First-principles data

Task: estimate the r²SCAN+rVV10 result for a vacuum-separated ZrO2 (-111) slab containing 3 cation layers and constructed from the monoclinic structure (space group P21/c) (H2O adsorbed on both faces, 4 per 44 Å² on each) (remark: not checked against measurements; some molecules are loosely bound and turn easily; sensitive to the arrangement of H).
Answer: average bond length in cation layer 1 from the surface with the higher vacuum level 2.151 Å, average bond length in cation layer 2 from the surface with the higher vacuum level 2.143 Å and average bond length in cation layer 3 from the surface with the higher vacuum level 2.152 Å

Task: estimate the ωB97X-D3(BJ) result for the reactant complex of the gas-phase protolysis CuCl + (CH3)2NNH2 → Cu(CH3N(CH3)NH) + HCl (spin-zero state).
Answer: entropy difference ΔS vs. free reactants (298 K, 1 bar) -156.3 J/(mol K) and sum of Hirshfeld atomic charges Σq over the fragment from reactant 1 -0.25 e

Q: What does PBEsol ΔSCF on r²SCAN+rVV10 geometries give for an N atom (in C2H6N; bonded to 2 C, and to Si of the surface) of reacted Sn(NMe2)4 (split into C6H18N3Sn (on Si) and C2H6N (on Si)) on clean Si(100)-p(2×2) surface with asymmetric dimers (at a coverage of 0.85/nm²) (remark: not checked against measurements; other products may be lower)?
A: The N 1s binding energy shift with respect to N bound to 2 C and one Sn in gas-phase TDMASn is 0.01 eV.

Q: What does r²SCAN+rVV10 give for a wurtzite Ga0.67Sc0.33N(0001) film sandwiched between N-terminated TaN(111) electrodes under short-circuit conditions (8 cation layers thick, ordered alloy with zigzag minority-cation chains, rock-salt TaN strained to match the film, abrupt single-domain model, interface with the polarization pointing away from it) (remark: not checked against measurements; the electrode is strained by up to 6.5%; an electrode reconstructed)?
A: The d_int (last cation plane of the film to first plane of the electrode) is 2.93 Å, the out-of-plane buckling of the electrode's atomic layer adjacent to the film is 0.22 Å, the areal charge density σ of the nearer electrode half from Bader analysis is 1.56 e/nm², the avg. Bader charge, outermost film N is -1.64 e and the max. height of film N above the film's terminating cation layer is 0.73 Å.

Q: What does transition-state theory on rev-vdW-DF2//r²SCAN+rVV10 give for tricarbonyl(2,3-dimethylbutadiene)ruthenium adsorbed on a full inhibitor layer of aniline (bound by aniline → C6H6N* + ½ H2; 5.4 per nm²), less one molecule per cell, on clean copper (111) surface (1.48 nm² supercell, gas pressure 10 Pa) (remark: not checked against measurements; with estimated vibrations)?
A: The log10(θ) at adsorption-desorption equilibrium for the intact molecule, 250 °C, reactions ignored is -11.1.

Q: What does r2SCAN give for a Ga atom (bonded to 4 O; to 5 O without the defect; 2.59 Å from the defect) at interstitial H (charge -1; as a hydroxyl; nearest metals Zn at 2.3 Å, Zn at 2.4 Å, Ga at 2.6 Å, Ga at 2.6 Å and Ga at 2.9 Å) in Ga-Zn-O in the amorphous phase (Ga:Zn at. ratio 1:2) (remark: not checked against measurements; a learned potential made the glass; metals trap two of the electrons, and in HSE06 such forms are almost never as stable as charge +1; without the cell's charged background, about 0.2 eV higher per unit of positive charge; with the core hole its sign may differ)?
A: The initial-state Ga 1s core-level binding energy shift relative to the Ga average in the defect-free film is 0.10 eV and the ΔE_B(Ga 1s, initial state) with respect to the same site in the defect-free cell is -0.36 eV.

Q: What does ωB97M(2)//PBE0-D3(BJ) give for the gas-phase reaction Sc(MeCp)3 + HF → Sc(MeCp)2F + MeCpH (remark: not checked against measurements)?
A: The ΔH_298K for the reaction is -102.0 kJ mol⁻¹.

Q: What does r²SCAN+rVV10 with HSE06 band edges give for Ba on the Sn site (Ba_{Sn}) in romarchite (tin monoxide) (growth conditions chosen to minimise the dopant's formation energy, chemical potentials of -3.98 eV (Ba) and 0 eV (Sn) referenced to the elements) (remark: an unsure finite-size correction; not converged with the cell's size; not checked against measurements)?
A: The E_f(q = 0, E_F = E_VBM) is 1.08 eV and the formation energy (E_F = E_g/2) is 1.08 eV.

Task: estimate the transition-state theory on r²SCAN+rVV10 result for the reaction Si-N + HF → Si-F + H-N of one molecule with one Si-N bond in a-Si2N2O (one bond chosen for a low-lying TS, d(Si–N) = 1.75 Å, ∠Si–N–Si = 115° and 154° from this bond, 4 N on the attacked Si, 3 Si on the leaving N) (remark: not checked against measurements; a learned potential made the glass; the attacked bond doesn't fully break; no tunnelling or back reaction).
Answer: log10 of the pre-exponential factor in s⁻¹ at 25 °C, including the zero-point contribution 12.8, log10 of the first-order rate constant in s⁻¹ at 400 °C for a molecule adjacent to the bond 9.6, common logarithm of the rate per bond in s⁻¹ at sorption equilibrium with 1 bar of gas at 400 °C 5.5, log10 of the pre-exponential factor in s⁻¹ at 400 °C, including the zero-point contribution 12.5, log10 of the first-order rate constant in s⁻¹ at 900 °C for a molecule adjacent to the bond 10.7 and common logarithm of the rate per bond in s⁻¹ at sorption equilibrium with 1 bar of gas at 900 °C 5.5

Q: What does detailed balance with unit sticking on RPBE//rev-vdW-DF2 give for Mo(321) with adsorbed MoOI (remark: the same calculation in rev-vdW-DF2 missed its lab check on binding energies)?
A: The log10(k_des/s⁻¹) at 200 °C is -44.1, the log10(k_des/s⁻¹) at 300 °C is -33.2 and the log10(k_des/s⁻¹) at 400 °C is -25.5.

Task: estimate the optB88-vdW//rev-vdW-DF2 result for an adlayer of Me-amd on Ru(10-15) (1.69 nm² cell, Me-amd: N,N'-dimethylacetamidinate) (remark: not checked against measurements; a forced packing, past saturation).
Answer: E_f/adsorbate (mean) at 4.7 per nm², gas references CH4, NH3 and H2 3.56 eV

Q: What does r²SCAN + transition-state theory with a kT/h prefactor give for O-vacancy defect near the interface of an amorphous ZrO2 film on amorphous SiO2 (0.3 Å into the amorphous ZrO2 from interface 1, total charge +1, reaction: H in the O vacancy → the vacancy + H on a nearby anion) (remark: one path at one site in one model; may include a change elsewhere in the stack; not checked against measurements)?
A: The decadic logarithm of the forward rate constant in 1/s, corrected for zero-point energy, at 125 °C is -12.5 and the decadic logarithm of the forward rate constant in 1/s, corrected for zero-point energy, at 400 °C is -1.9.